Crystal	Space group	System	Theory	Remark	Result	experiment
orthorhombic CaCuMg	#57	neutral antisite Mg on the Ca sublattice (MgCa), simulation box of 24 atoms	r2SCAN	-	density of states within about 0.4 eV of the Fermi level 0.465 states/eV per atom	-
SrCa3Sn4O12	Pm	Al substituting for Sn (site 2 of 2), 1 in 8	r2SCAN	-	lattice constant a 5.544 Å; lattice constant b 7.900 Å; lattice constant c 5.653 Å; mean distance from the doped site to its 6 nearest neighbours 1.945 Å; change in volume per atom -1.851 %	-
monoclinic Al3GaIn4P8	#8	Al-site Tl (TlAl) (site 2 of 2), substituted fraction x = 1/6	LDA	-	computed widest gap near the Fermi level 0.977 eV; computed gap between filled and empty levels 0.977 eV	-
tetragonal As4SSc5	#87	As-site Sn (SnAs), substituted fraction x = 1/16	PBEsol	-	density of states within about 0.4 eV of the Fermi level 0.226 states/eV per atom	-
tetragonal CaCuGa2Pt	#129	(100) surface plane, t_film = 8.5 Å	SG4	doubtful: it includes the strain energy of another functional's geometry	surface energy 1.16 J/m2	-
tetragonal HgK2Se4Sn	#121	(100) surface plane, t_film = 12.0 Å	HSE06	-	computed smallest direct gap 2.617 eV	-
orthorhombic CaLiSb	#62	(001) surface plane, t_film = 8.2 Å	LDA	-	ionization energy 3.08 eV	-
LiVTiSe4	Cm	(010) surface, 5.2 Å film	LDA	-	density of states within about 0.2 eV of the Fermi level 0.378 states/eV per atom; spin polarisation near the Fermi level 30.74 %; largest spin moment on one atom 1.244 μB	-
hexagonal InPd6Sb	#187	neutral interstitial N atom (N_i), pure-element reservoirs, 24-atom supercell	r2SCAN	-	formation energy 2.70 eV	-
Mn6Ga5Al	Cmmm	(010) surface, 11.4 Å film	r2SCAN	-	net magnetic moment 1.59 μB/atom	-
InGa4As5	I-4m2	-	HISS+SOC	-	computed smallest direct gap 1.241 eV	Ga0.8In0.2As (alloy, F-43m): band gap = 1.13 eV (film, 300 K, direct; epitaxial single crystal on (100) GaAs, n = 1e17-1e18 cm-3, electroreflectance)
Mo2S3Te	-	Mo-site W (WMo) (next to 4 S and 2 Te) in a sheet, substituted fraction x = 1/12	r2SCAN+rVV10	doubtful	electron affinity 4.75 eV	-
monoclinic CdCu2SSiTe3	#7	-	SevenNet-l3i5+D3(BJ) (machine-learned potential)	-	bulk modulus 56 GPa	-
monoclinic Co2Hf3Ni4Si6	#12	-	OFR2	-	density of states within about 0.4 eV of the Fermi level 0.516 states/eV per atom; spin polarisation near the Fermi level -9.41 %; largest spin moment on one atom 0.731 μB	-
cubic Ba2CaMnO6	#225	-	r2SCAN	-	density of states within about 0.4 eV of the Fermi level 0.927 states/eV per atom; spin polarisation near the Fermi level 22.95 %; largest spin moment on one atom 1.967 μB	-
CaMg11Pd	C2/m	neutral Ca vacancy, 52-atom cell	HISS	-	density of states within about 0.4 eV of the Fermi level 0.395 states/eV per atom	-
monoclinic Al6PtRh5	#12	-	PBEsol	-	density of states within about 0.4 eV of the Fermi level 0.320 states/eV per atom	-
orthorhombic CuLa2Sn6	#38	(010) surface plane, t_film = 6.7 Å	HISS	-	computed band gap 0.00 eV	-
monoclinic Bi3S6Sc	#11	(001) surface plane, t_film = 11.0 Å	BLYP	-	electron affinity 3.41 eV	-
orthorhombic CoTa	#63	(110) surface plane, t_film = 4.2 Å	r2SCAN	-	surface energy 2.64 J/m2	-
orthorhombic S2Si	#33	-	GW (G0W0 from r2SCAN)	-	computed smallest direct gap 4.866 eV	-
tetragonal ScSnY	#129	(100) surface plane, t_film = 10.9 Å	SevenNet-0 (machine-learned potential)	-	surface energy 1.01 J/m2	-
rhombohedral AsBa2GePd6	#166	-	HSE06	doubtful: it includes the strain energy of another functional's geometry	formation energy -0.84 eV/atom	-
monoclinic IrPdSr4	#15	(001) surface plane, t_film = 6.4 Å	HSE06	-	work function 2.44 eV	-
monoclinic F5SrTi	#15	Ti-site Zr (ZrTi), substituted fraction x = 1/4	r2SCAN	-	net spin moment of the cell 4 μB; largest spin moment on one atom 1.095 μB	-
triclinic CO5Ti4	#2	neutral O vacancy (VO) (site 3 of 3), simulation box of 30 atoms	HSE06	-	density of states within about 0.4 eV of the Fermi level 0.245 states/eV per atom	-
tetragonal AgMgZr	#129	(101) surface plane, t_film = 12.6 Å	HSE12	-	computed band gap 0.00 eV	-
Mn2Pd4SnSb	R-3m	Bi substituting for Sb, 1 in 4	LDA	-	density of states within about 0.4 eV of the Fermi level 0.490 states/eV per atom; spin polarisation near the Fermi level -16.30 %; net spin moment of the cell 34.04 μB; largest spin moment on one atom 4.103 μB	-
BaRh3Ge2	P6/mmm	-	optB88-vdW	-	density of states within about 0.4 eV of the Fermi level 0.408 states/eV per atom	-
monoclinic Ba2CaSe4Sr	#10	Se-site S (SSe) (next to 3 Ba, 2 Ca and 1 Sr), substituted fraction x = 1/24	PBEsol	-	computed widest gap near the Fermi level 1.777 eV; computed gap between filled and empty levels 1.777 eV	-
monoclinic MgNb3O8	#8	-	HSE06	-	formation energy -2.74 eV/atom	-
AgIn3P2Te2	P-4m2	Si substituting for P, 1 in 8	mBEEF	-	substitution energy 1.28 eV	-